Relaxed structures from a DFT study of Te on Sb's site at the Sb core of the 30° Shockley partial in GaSb (F-43m)

They can include metastable forms and reference structures, such as a clean host or a free molecule. Learned potentials proposed many of the starting structures, and made any amorphous part.

The defect in the dipole's cell (Ga288Sb287Te, charge -1), relaxed in r2SCAN:
576
Lattice="23.1983 -21.2788 1.0439 21.9976 21.2788 -0.9209 0 0 17.3492" pbc="T T T"
Sb 13.518 10.175 -0.394
Ga 16.042 11.052 -0.251
Ga 31.082 11.085 -0.303
Sb 18.6 6.631 -0.203
Sb 26.132 6.629 -0.163
Ga 21.111 7.509 -0.165
Ga 28.627 7.514 -0.218
Sb 21.088 10.167 -0.175
Sb 28.597 10.168 -0.219
Ga 23.595 11.052 -0.166
Sb 16.07 13.717 -0.218
Ga 26.103 14.606 -0.151
Ga 26.201 3.975 -0.108
Sb 23.602 13.709 -0.124
Ga 18.593 14.595 -0.14
Sb 26.147 17.262 -0.067
Ga 16.369 0.414 0.033
Ga 23.83 0.434 0.044
Sb 18.658 17.253 -0.049
Ga 21.181 18.153 -0.016
Ga 14.067 -3.057 0.258
Ga 29.064 -3.097 0.26
Sb 34.226 -3.879 0.432
Ga 11.598 -6.807 0.51
Ga 34.21 -6.566 0.532
Te 11.561 -4.12 0.514
Sb 9.065 -7.554 0.658
Ga 6.636 -3.074 0.809
Ga 36.772 -3.039 0.932
Sb 6.77 -0.419 1.045
Ga 4.301 0.446 1.065
Sb 44.584 -0.459 1.194
Ga 42.113 0.445 1.254
Sb 4.576 3.104 1.316
Sb 36.931 -0.393 1.411
Ga 7.136 3.957 1.39
Sb 7.188 6.627 1.484
Ga 37.316 4.054 1.625
Sb 37.356 6.693 1.66
Ga 9.723 7.485 1.676
Ga 12.256 11.092 1.747
Sb 12.339 3.011 1.823
Sb 34.83 3.221 1.827
Ga 32.361 7.568 1.802
Sb 32.342 10.208 1.834
Ga 14.839 3.954 1.935
Sb 14.803 6.621 1.853
Sb 29.887 6.638 1.94
Ga 17.319 7.508 1.949
Sb 17.309 10.17 1.931
Ga 29.946 3.982 2.005
Sb 22.372 6.623 2.013
Ga 24.873 7.504 2.007
Sb 24.842 10.158 1.999
Ga 27.34 11.041 1.96
Ga 19.824 11.051 1.99
Sb 19.841 13.71 2.032
Sb 27.329 13.691 2.001
Sb 10.206 -0.625 2.118
Sb 32.519 -0.437 2.129
Sb 19.935 3.088 2.056
Sb 27.463 3.089 2.063
Ga 22.437 3.968 2.071
Ga 22.352 14.599 2.054
Sb 22.405 17.255 2.145
Ga 24.912 18.162 2.126
Sb 25.133 -0.454 2.202
Ga 12.611 0.376 2.239
Ga 20.078 0.438 2.219
Ga 27.623 0.435 2.163
Sb 17.587 -0.444 2.252
Sb 20.262 -18.168 2.387
Ga 22.768 -17.27 2.355
Sb 22.836 -14.614 2.432
Ga 25.349 -13.729 2.444
Sb 20.332 -7.524 2.447
Ga 22.833 -6.641 2.433
Sb 22.768 -3.987 2.358
Ga 17.732 -3.092 2.37
Ga 25.271 -3.106 2.367
Ga 17.85 -13.709 2.495
Sb 17.856 -11.059 2.517
Sb 25.372 -11.07 2.471
Ga 20.355 -10.177 2.47
Ga 27.888 -10.192 2.519
Sb 27.879 -7.532 2.489
Ga 15.318 -6.649 2.518
Sb 15.24 -3.995 2.453
Sb 30.352 -3.982 2.472
Ga 32.861 -3.055 2.527
Ga 30.394 -6.642 2.57
Sb 32.944 -11.109 2.677
Ga 12.847 -10.209 2.651
Sb 12.837 -7.561 2.696
Sb 35.477 -7.505 2.737
Ga 34.807 0.707 2.66
Ga 10.259 -3.104 2.818
Ga 7.821 -6.703 2.864
Sb 7.817 -4.067 2.932
Ga 38.009 -6.656 2.983
Sb 38.063 -3.994 3.073
Ga 40.613 -3.129 3.173
Sb 3.048 -0.45 3.225
Ga 8.129 0.41 3.304
Ga 0.576 0.452 3.291
Sb 40.883 -0.474 3.408
Ga 38.418 0.39 3.508
Sb 8.403 3.068 3.583
Sb 38.538 3.082 3.735
Ga 36.111 7.565 3.844
Ga 10.974 3.873 3.908
Sb 10.991 6.567 3.885
Sb 13.516 10.175 3.945
Ga 33.625 4.173 3.987
Sb 33.59 6.781 3.982
Ga 13.508 7.494 3.994
Ga 31.092 11.05 4.033
Sb 16.144 3.076 4.144
Sb 18.594 6.625 4.134
Ga 28.632 7.516 4.115
Sb 28.596 10.165 4.116
Ga 16.037 11.058 4.087
Sb 16.059 13.725 4.123
Sb 23.711 3.085 4.249
Sb 31.209 3.093 4.157
Ga 18.653 3.967 4.205
Ga 26.201 3.968 4.227
Sb 26.139 6.623 4.171
Ga 21.105 7.505 4.173
Sb 21.084 10.162 4.161
Ga 23.59 11.047 4.171
Sb 23.597 13.704 4.212
Ga 18.583 14.596 4.204
Ga 26.099 14.596 4.188
Ga 31.278 0.41 4.307
Sb 18.638 17.254 4.303
Sb 26.133 17.252 4.274
Ga 21.158 18.154 4.328
Sb 28.81 -0.456 4.384
Sb 21.387 -0.45 4.374
Ga 16.291 0.428 4.412
Ga 23.874 0.434 4.36
Sb 23.999 -18.163 4.518
Ga 26.526 -17.268 4.53
Sb 19.006 -3.991 4.536
Ga 21.499 -3.101 4.511
Sb 13.792 -0.474 4.489
Ga 19.021 -17.275 4.573
Sb 19.086 -14.617 4.644
Sb 26.598 -14.61 4.617
Ga 21.587 -13.728 4.608
Sb 21.603 -11.07 4.635
Ga 24.11 -10.186 4.635
Sb 24.092 -7.531 4.611
Ga 26.602 -6.653 4.64
Ga 19.078 -6.641 4.615
Sb 26.544 -3.998 4.558
Ga 14.006 -3.113 4.639
Ga 29.05 -3.101 4.602
Ga 29.126 -13.736 4.681
Sb 29.159 -11.069 4.702
Ga 16.605 -10.178 4.693
Sb 16.583 -7.529 4.676
Sb 14.117 -11.078 4.79
Ga 31.685 -10.186 4.818
Sb 31.698 -7.507 4.764
Sb 34.244 -3.882 4.766
Ga 11.558 -6.687 4.878
Ga 34.218 -6.568 4.865
Sb 11.548 -4.038 4.901
Sb 9.075 -7.585 5
Ga 6.634 -3.135 5.152
Ga 36.813 -3.082 5.247
Ga 34.894 0.701 5.172
Sb 6.757 -0.474 5.371
Ga 4.3 0.458 5.41
Sb 44.506 -0.456 5.566
Ga 42.028 0.446 5.641
Sb 37.174 -0.463 5.693
Sb 4.575 3.114 5.652
Ga 7.124 3.992 5.722
Sb 7.181 6.652 5.822
Ga 37.343 4.058 5.917
Sb 37.365 6.695 5.987
Ga 9.72 7.495 6.014
Sb 34.872 3.198 6.076
Ga 12.254 11.096 6.085
Sb 12.308 3.021 6.165
Sb 14.794 6.611 6.194
Ga 32.354 7.572 6.188
Sb 32.343 10.206 6.194
Ga 14.837 3.941 6.275
Ga 29.937 3.983 6.304
Sb 22.376 6.624 6.346
Sb 29.88 6.638 6.278
Ga 17.315 7.5 6.287
Ga 24.877 7.503 6.339
Sb 17.305 10.163 6.266
Sb 24.841 10.155 6.334
Ga 19.822 11.043 6.327
Ga 27.339 11.034 6.298
Sb 27.325 13.682 6.341
Sb 32.744 -0.379 6.41
Sb 19.948 3.089 6.389
Sb 27.456 3.087 6.402
Ga 22.446 3.97 6.407
Sb 19.84 13.701 6.366
Ga 22.349 14.593 6.39
Sb 17.659 -0.458 6.538
Ga 20.132 0.44 6.525
Ga 27.578 0.433 6.541
Sb 22.397 17.249 6.478
Ga 24.899 18.156 6.461
Sb 25.104 -0.46 6.56
Sb 20.244 -18.167 6.73
Ga 22.754 -17.267 6.697
Sb 22.765 -3.992 6.694
Ga 17.764 -3.108 6.707
Ga 25.266 -3.111 6.703
Ga 12.541 0.404 6.693
Sb 22.828 -14.61 6.772
Ga 17.857 -13.707 6.824
Ga 25.341 -13.722 6.784
Sb 25.371 -11.063 6.809
Ga 20.357 -10.178 6.807
Sb 20.332 -7.526 6.786
Sb 27.888 -7.521 6.825
Ga 22.831 -6.645 6.772
Sb 15.286 -4.017 6.782
Sb 30.374 -3.959 6.803
Ga 32.889 -3.015 6.849
Sb 17.858 -11.059 6.852
Ga 27.889 -10.183 6.858
Ga 15.329 -6.668 6.853
Ga 30.406 -6.625 6.902
Sb 32.941 -11.102 7.017
Ga 12.858 -10.242 6.974
Sb 12.856 -7.61 6.976
Sb 35.47 -7.502 7.078
Ga 10.302 -3.256 7.143
Ga 7.819 -6.723 7.19
Ga 38 -6.651 7.333
Sb 7.814 -4.087 7.284
Sb 38.042 -3.987 7.441
Ga 40.585 -3.115 7.525
Sb 3.034 -0.454 7.544
Ga 0.578 0.456 7.607
Ga 7.907 0.471 7.572
Sb 10.275 -0.665 7.734
Sb 40.755 -0.451 7.802
Ga 38.271 0.485 7.945
Sb 8.382 3.087 7.909
Sb 38.505 3.145 8.089
Sb 10.981 6.577 8.225
Ga 36.115 7.546 8.183
Ga 10.974 3.887 8.259
Ga 33.639 4.005 8.3
Sb 33.626 6.661 8.309
Ga 13.506 7.496 8.333
Sb 13.515 10.176 8.281
Ga 16.04 11.05 8.423
Ga 31.078 11.065 8.37
Sb 16.17 3.083 8.478
Sb 31.173 3.118 8.484
Ga 18.672 3.98 8.537
Sb 18.605 6.634 8.47
Sb 26.131 6.624 8.51
Ga 21.115 7.51 8.509
Ga 28.625 7.505 8.455
Sb 21.086 10.166 8.499
Sb 28.594 10.156 8.454
Ga 23.593 11.047 8.508
Sb 16.066 13.715 8.456
Ga 18.589 14.593 8.536
Ga 26.094 14.591 8.524
Ga 31.402 0.475 8.553
Sb 23.713 3.084 8.588
Ga 26.203 3.972 8.565
Sb 23.593 13.703 8.551
Sb 26.119 17.246 8.607
Sb 18.649 17.251 8.629
Sb 14.013 -0.485 8.75
Sb 21.372 -0.455 8.72
Sb 28.91 -0.448 8.684
Ga 16.461 0.444 8.701
Ga 23.85 0.432 8.71
Ga 21.168 18.152 8.665
Sb 23.997 -18.161 8.853
Ga 19.014 -17.268 8.92
Ga 26.521 -17.262 8.867
Ga 21.581 -13.724 8.95
Sb 24.097 -7.526 8.949
Sb 19.019 -3.997 8.882
Sb 26.552 -3.988 8.893
Ga 21.508 -3.106 8.854
Ga 29.062 -3.098 8.933
Sb 19.078 -14.61 8.986
Sb 26.595 -14.605 8.952
Ga 29.122 -13.73 9.025
Sb 21.604 -11.067 8.974
Sb 29.155 -11.064 9.043
Ga 16.602 -10.194 9.033
Ga 24.111 -10.183 8.975
Sb 16.582 -7.545 9.016
Ga 19.074 -6.649 8.955
Ga 26.608 -6.646 8.977
Ga 14.039 -3.144 8.953
Sb 14.11 -11.091 9.133
Sb 31.691 -7.501 9.103
Sb 34.225 -3.876 9.107
Ga 31.68 -10.179 9.156
Ga 11.614 -6.825 9.177
Ga 34.209 -6.563 9.206
Sb 11.629 -4.213 9.181
Sb 9.083 -7.584 9.329
Ga 6.609 -3.127 9.475
Ga 36.771 -3.036 9.607
Sb 6.647 -0.454 9.686
Ga 4.206 0.477 9.752
Sb 44.548 -0.461 9.887
Ga 42.086 0.448 9.939
Sb 4.563 3.121 9.993
Sb 36.93 -0.391 10.087
Ga 7.124 3.982 10.077
Sb 7.179 6.647 10.163
Ga 37.315 4.054 10.305
Sb 37.355 6.692 10.343
Ga 9.715 7.505 10.355
Ga 12.256 11.097 10.422
Sb 12.361 3.049 10.485
Sb 34.829 3.221 10.505
Sb 14.813 6.634 10.527
Ga 32.361 7.562 10.477
Sb 32.345 10.2 10.507
Ga 14.871 3.972 10.608
Sb 29.887 6.634 10.614
Ga 17.33 7.516 10.624
Sb 17.312 10.176 10.606
Ga 27.344 11.041 10.631
Sb 10.375 -0.672 10.708
Sb 19.951 3.092 10.728
Sb 27.462 3.087 10.738
Ga 22.448 3.974 10.744
Ga 29.946 3.979 10.68
Sb 22.378 6.627 10.686
Ga 24.878 7.507 10.68
Sb 24.846 10.16 10.673
Ga 19.828 11.053 10.666
Sb 19.84 13.711 10.707
Sb 27.337 13.691 10.671
Ga 22.351 14.597 10.73
Sb 32.517 -0.435 10.806
Ga 27.624 0.434 10.839
Sb 22.401 17.253 10.822
Ga 24.907 18.156 10.804
Sb 17.665 -0.454 10.904
Sb 25.135 -0.455 10.879
Ga 12.754 0.437 10.862
Ga 20.135 0.443 10.879
Ga 22.758 -17.266 11.034
Sb 22.773 -3.989 11.036
Ga 17.769 -3.107 11.044
Ga 25.274 -3.107 11.043
Sb 20.253 -18.166 11.064
Sb 22.83 -14.61 11.11
Ga 25.342 -13.725 11.125
Sb 25.368 -11.067 11.149
Ga 20.355 -10.179 11.147
Sb 20.334 -7.527 11.125
Ga 22.835 -6.642 11.11
Sb 15.292 -4.02 11.119
Sb 30.35 -3.98 11.148
Ga 17.85 -13.71 11.173
Sb 17.856 -11.061 11.195
Ga 27.884 -10.187 11.199
Sb 27.876 -7.528 11.166
Ga 15.329 -6.67 11.19
Ga 30.392 -6.64 11.247
Ga 32.859 -3.054 11.203
Ga 12.859 -10.241 11.326
Sb 12.857 -7.607 11.348
Ga 10.341 -3.261 11.289
Ga 34.806 0.707 11.339
Sb 32.94 -11.094 11.352
Sb 35.476 -7.501 11.411
Ga 7.832 -6.707 11.514
Sb 7.846 -4.067 11.585
Ga 38.008 -6.654 11.658
Sb 38.061 -3.993 11.75
Ga 8.127 0.435 11.743
Ga 40.609 -3.128 11.852
Sb 3.023 -0.456 11.914
Ga 0.556 0.455 11.973
Sb 40.872 -0.474 12.095
Ga 38.41 0.391 12.192
Sb 8.44 3.063 12.227
Sb 38.535 3.082 12.416
Sb 10.994 6.587 12.55
Ga 36.11 7.567 12.53
Ga 11.006 3.902 12.581
Sb 13.519 10.182 12.619
Ga 33.624 4.174 12.665
Sb 33.589 6.782 12.66
Ga 13.518 7.503 12.67
Ga 31.095 11.058 12.701
Sb 16.166 3.093 12.819
Sb 31.208 3.093 12.833
Sb 18.606 6.635 12.809
Sb 26.141 6.626 12.846
Ga 21.114 7.513 12.847
Ga 28.635 7.519 12.789
Sb 21.091 10.169 12.836
Sb 28.6 10.17 12.79
Ga 16.041 11.063 12.763
Ga 23.598 11.054 12.845
Sb 16.061 13.729 12.798
Sb 23.712 3.088 12.926
Ga 18.672 3.979 12.875
Ga 26.203 3.971 12.902
Sb 23.608 13.711 12.885
Ga 18.586 14.598 12.881
Ga 26.111 14.602 12.856
Sb 26.163 17.259 12.938
Ga 16.389 0.448 13.034
Ga 23.879 0.436 13.04
Ga 31.274 0.411 12.985
Sb 18.641 17.255 12.979
Ga 21.162 18.153 13.007
Sb 13.925 -0.472 13.063
Sb 28.806 -0.455 13.063
Sb 21.394 -0.448 13.058
Sb 23.994 -18.161 13.194
Ga 26.522 -17.267 13.217
Sb 19.019 -3.991 13.222
Sb 26.543 -3.996 13.237
Ga 21.51 -3.1 13.193
Ga 19.017 -17.273 13.254
Sb 19.083 -14.615 13.323
Sb 26.596 -14.609 13.295
Ga 21.584 -13.726 13.289
Sb 21.602 -11.069 13.314
Ga 24.108 -10.185 13.314
Sb 24.091 -7.529 13.29
Ga 26.601 -6.651 13.32
Ga 19.08 -6.642 13.293
Ga 14.03 -3.118 13.267
Ga 29.049 -3.1 13.28
Ga 29.124 -13.735 13.368
Sb 29.158 -11.068 13.38
Ga 16.607 -10.181 13.374
Sb 16.587 -7.533 13.355
Sb 31.697 -7.505 13.44
Sb 34.242 -3.881 13.441
Sb 14.117 -11.076 13.48
Ga 31.683 -10.183 13.498
Ga 11.572 -6.689 13.494
Ga 34.217 -6.568 13.541
Sb 11.567 -4.041 13.487
Sb 9.083 -7.575 13.66
Ga 6.674 -3.128 13.802
Ga 36.811 -3.083 13.924
Sb 6.89 -0.468 13.939
Ga 34.89 0.701 13.852
Ga 4.399 0.444 14.027
Sb 44.509 -0.458 14.251
Ga 42.031 0.446 14.323
Sb 4.596 3.103 14.32
Sb 37.169 -0.464 14.374
Ga 7.15 3.955 14.402
Sb 7.196 6.627 14.488
Ga 37.341 4.06 14.597
Sb 37.365 6.697 14.67
Ga 9.728 7.489 14.694
Sb 12.348 3.059 14.806
Sb 34.871 3.199 14.753
Ga 12.255 11.095 14.761
Sb 14.812 6.632 14.868
Ga 32.354 7.581 14.863
Sb 17.315 10.177 14.941
Sb 32.339 10.219 14.869
Ga 14.86 3.968 14.953
Ga 29.937 3.988 14.98
Sb 22.377 6.626 15.023
Sb 29.881 6.644 14.954
Ga 17.327 7.517 14.961
Ga 24.878 7.506 15.014
Sb 24.844 10.159 15.01
Ga 27.342 11.041 14.971
Ga 19.831 11.053 15.002
Sb 19.851 13.71 15.041
Sb 27.33 13.69 15.014
Sb 32.741 -0.379 15.087
Ga 12.536 0.422 15.111
Sb 19.946 3.093 15.068
Sb 27.456 3.09 15.079
Ga 22.445 3.972 15.084
Ga 22.361 14.601 15.063
Sb 22.421 17.257 15.149
Ga 24.93 18.166 15.129
Sb 25.097 -0.456 15.244
Sb 17.642 -0.444 15.225
Ga 20.121 0.443 15.204
Ga 27.574 0.436 15.221
Sb 20.247 -18.167 15.407
Ga 22.757 -17.269 15.377
Sb 22.83 -14.612 15.45
Sb 15.272 -4.007 15.441
Sb 22.765 -3.988 15.379
Ga 17.757 -3.093 15.376
Ga 25.266 -3.107 15.384
Ga 17.856 -13.705 15.505
Ga 25.343 -13.722 15.463
Sb 17.857 -11.056 15.534
Sb 25.373 -11.063 15.486
Ga 20.355 -10.175 15.487
Ga 27.891 -10.183 15.537
Sb 20.329 -7.523 15.467
Sb 27.889 -7.521 15.502
Ga 15.33 -6.657 15.527
Ga 22.83 -6.641 15.451
Sb 30.375 -3.959 15.479
Ga 32.889 -3.016 15.525
Sb 12.842 -7.561 15.64
Ga 30.407 -6.625 15.58
Ga 10.267 -3.145 15.627
Sb 32.944 -11.107 15.691
Ga 12.848 -10.209 15.655
Sb 35.471 -7.503 15.753
Ga 7.823 -6.707 15.847
Ga 38.001 -6.651 16.009
Sb 7.832 -4.073 15.961
Sb 38.043 -3.988 16.116
Ga 40.587 -3.117 16.2
Sb 10.439 -0.636 16.219
Sb 3.118 -0.448 16.189
Ga 8.043 0.406 16.197
Ga 0.641 0.45 16.262
Sb 40.758 -0.453 16.48
Ga 38.274 0.483 16.622
Sb 8.411 3.044 16.579
Sb 38.509 3.141 16.763
Ga 10.991 3.857 16.924
Sb 10.993 6.555 16.896
Ga 36.11 7.562 16.859
Ga 33.639 4.01 16.974
Sb 33.625 6.667 16.983
Ga 13.508 7.495 17.007
Ga 31.402 0.478 17.229
Sb 16.154 3.071 17.159
Sb 31.173 3.121 17.159
Ga 18.655 3.972 17.214
Sb 23.709 3.087 17.266
Sb 13.876 -0.418 17.379
Sb 21.343 -0.448 17.409
Sb 28.911 -0.447 17.359
Sb 24.015 -18.165 17.523
Ga 26.541 -17.272 17.541
Ga 21.493 -3.099 17.531
Ga 19.017 -17.27 17.596
Sb 26.606 -14.613 17.623
Ga 21.584 -13.725 17.625
Sb 21.606 -11.068 17.65
Sb 24.098 -7.526 17.624
Ga 19.067 -6.637 17.632
Sb 18.998 -3.984 17.561
Sb 26.553 -3.988 17.57
Sb 19.081 -14.611 17.661
Ga 29.136 -13.747 17.694
Sb 29.162 -11.077 17.714
Ga 16.597 -10.184 17.711
Ga 24.112 -10.183 17.65
Sb 16.572 -7.531 17.695
Ga 26.609 -6.645 17.653
Sb 14.101 -11.068 17.81
Ga 31.684 -10.186 17.832
Sb 31.693 -7.507 17.778
